Calculated properties

With DFT (PBE), we obtain for ScYN2 [C2/m] (on the lattice of ScInN2) a nearest-neighbor distance averaged over all atoms of 2.273 angstrom and an Y-site bond length averaged over the 6 nearest neighbours of 2.342 angstrom. With DFT (PBEsol), we obtain for NaAuCl2 [Amm2] (on the lattice of NaAgCl2) a nearest-neighbor distance averaged over all atoms of 2.623 angstrom and an Au-site bond length averaged over the 5 nearest neighbours of 2.676 angstrom. With DFT (PBE), we obtain for MgAl2N2 [R-3m] (on the lattice of MgIn2N2) a nearest-neighbor distance averaged over all atoms of 2.189 angstrom and an Al-site bond length averaged over the 3 nearest neighbours of 2.116 angstrom. Calculations on Pb2HfTiO6 [I4/m] (+1.6% biaxial strain in the (001) plane, other dimensions held) with DFT (PBEsol) yield a nearest-neighbor distance averaged over all atoms of 2.130 angstrom, a distance from hafnium to the closest atom in its first coordination shell of 2.072 angstrom and a maximum distance from Hf to its first-shell neighbors of 2.091 angstrom. Calculations on SnSi3O8 [C2/m] (+1.5% shear strain between [100] and [010]) with DFT (PBE) yield a nearest-neighbor distance averaged over all atoms of 1.814 angstrom, a distance from silicon to the closest atom in its first coordination shell of 1.765 angstrom and a maximum distance from Si to its first-shell neighbors of 1.907 angstrom. Calculations on NiSi2 [Fm-3m] (+2.4% biaxial strain in the (001) plane, other dimensions held) with DFT (PBE) yield a nearest-neighbor distance averaged over all atoms of 2.398 angstrom, a distance from silicon to the closest atom in its first coordination shell of 2.398 angstrom and a maximum distance from Si to its first-shell neighbors of 2.398 angstrom. With DFT (PBEsol), we obtain for Co6PdNi [Pm] (-4.5% biaxial strain in the (001) plane, other dimensions held) a nearest-neighbor distance averaged over all atoms of 2.372 angstrom, a distance from cobalt to the closest atom in its first coordination shell of 2.360 angstrom and a maximum distance from Co to its first-shell neighbors of 2.540 angstrom. With DFT (PBEsol), we obtain for WMo2Pt6 [C2/m] (-2.4% uniaxial strain along [001], other dimensions held) a nearest-neighbor distance averaged over all atoms of 2.684 angstrom, a distance from platinum to the closest atom in its first coordination shell of 2.673 angstrom and a maximum distance from Pt to its first-shell neighbors of 2.791 angstrom. With DFT (PBE), we obtain for defect chalcopyrite ZnIn2Te4 (+1.6% biaxial strain in the (001) plane, other dimensions held) a nearest-neighbor distance averaged over all atoms of 2.759 angstrom, a distance from tellurium to the closest atom in its first coordination shell of 2.717 angstrom and a maximum distance from Te to its first-shell neighbors of 2.865 angstrom. With PBE+D3(BJ), we obtain for CuGaF2Cl2 [P4mm] (remark: doubtful) a nearest-neighbor distance averaged over all atoms of 2.037 angstrom, a lattice constant c of 8.296 angstrom and a Ga-site bond length averaged over the 4 nearest neighbours of 1.916 angstrom. With DFT (r2SCAN), we obtain for a two-dimensional (2D) nanosheet of In4Se3S (+1.6% biaxial strain in its plane) a nearest-neighbor distance averaged over all atoms of 2.622 angstrom, a distance between the outermost atomic planes of 5.305 angstrom, a distance from sulfur to the closest atom in its first coordination shell of 2.556 angstrom and a maximum distance from S to its first-shell neighbors of 2.567 angstrom. With DFT (PBEsol), we obtain for RuCoNiAl6 [P3m1] (on the lattice of RuCoNiSi6) a nearest-neighbor distance averaged over all atoms of 2.323 angstrom and a mean radius of the first coordination shell around the aluminum site of 2.533 angstrom.